First-principles data

- Ga2HfZrP4F2 (Imm2), at 8 GPa: DFT (PBEsol) (remark: doubtful) shortest distance from F to its first shell of neighbours 1.992 Å
- LiAgF4 (No. 14): DFT (PBEsol) shortest distance from F to its first shell of neighbours 1.909 Å, longest distance from F to its first shell of neighbours 2.084 Å